Crystal  Space group  Method  Remark  Formation energy [eV/atom]  measured
L12 PdCu3  -  RPA@r2SCAN  -  -0.13  -
Zr3SiO8  I-42m  r2SCAN+D3(BJ)  doubtful: it includes the strain energy of another functional's geometry  -3.58  -
GaAl2P3  Pmn21  DFT (r2SCAN)  -  -0.67  -
Ta3Ru  Cmcm  r2SCAN+rVV10  -  -0.27  -
Cu3In3SeS5  P31m  DFT (PBEsol)  -  -0.43  -
ZrSb2  I4/mcm  vdW-DF-C09  -  -0.60  -
SnS2  Fd-3m  MACE-MPA-0 (machine-learned potential)  -  -0.39  SnS2 (P-3m1): formation enthalpy -167.4 kJ/mol (298 K)
CaTiO3  R-3  TM  -  -3.21  CaTiO3 (Pnma): formation enthalpy -1660.6 kJ/mol (298 K)